When monoclinic Mg6SSe2Te3 in C2/m, monoclinic is calculated with DFT (PBEsol), the ΔEf is -1.04 eV/atom. We ran DFT (LDA) on tetragonal Cd2HgSSe2 in I-4m2, tetragonal (remark: doubtful: it includes the strain energy of another functional's geometry) and found that its ΔEf is -0.45 eV/atom.